DFT results

TaMo₃ (P2/m, #10) was studied in optB88-vdW, where its E_form equals -0.1 eV/atom.
La₃MoO₆ (R3̄, #148) was studied in WC (remark: not the ground state; doubtful: it includes the strain energy of another functional's geometry), where its E_form equals -3.1 eV/atom.
Within optB88-vdW, LaInSe₂ (Pmn2₁, #31) (remark: doubtful: it includes the strain energy of another functional's geometry) is found to have an E_form of -1.4 eV/atom.
Within MS1, GeSi₉ (I4̄, #82) is found to have an E_form of 0.0 eV/atom.
Ag2HfCl6 (P-31m) was studied in r2SCAN+D3(BJ), where its E_form equals -1.5 eV/atom.
Within PET-OMAD-S (machine-learned potential), Al₆PAs₅ (C222, #21) is found to have an E_form of -0.5 eV/atom.
Ba₄Mg (I4/m, #87) was studied in PET-OMat-S (machine-learned potential), where its E_form equals 0.0 eV/atom.
Within DFT (PBEsol), Ta₄CrRu₃N₄ (I4mm, #107) is found to have an E_form of -0.7 eV/atom.
Within PET-OMAD-S (machine-learned potential), SbTeS (C2/m) (remark: doubtful: it relaxed to a cell whose proportions differ from the given one's by over 8%) is found to have an E_form of -0.2 eV/atom.
Sr₂ZnO₂ClBr (I4mm, #107) was studied in DFT (LDA) (remark: doubtful: it includes the strain energy of another functional's geometry), where its E_form equals -2.5 eV/atom.
Ag₂CuGeTe₄ (I4̄2m, #121) was studied in PET-OMat-S (machine-learned potential), where its E_form equals -0.1 eV/atom.
Within DFT (LDA), Na3InI3Cl3 (P1) (remark: doubtful: it includes the strain energy of another functional's geometry) is found to have an E_form of -1.4 eV/atom.
Within hybrid DFT (HSE06), AlNbO4 (I41md) (remark: doubtful: it includes the strain energy of another functional's geometry) is found to have an E_form of -2.9 eV/atom.
Hf3AgCu2 (P4/mmm) was studied in hybrid DFT (HSE06), where its E_form equals 0.0 eV/atom.
Mg₃HgO₄ (P4/nmm, #129) was studied in SOGGA, where its E_form equals -2.0 eV/atom.
half-Heusler LiAlGe was studied in DFT (LDA), where its E_form equals -0.3 eV/atom.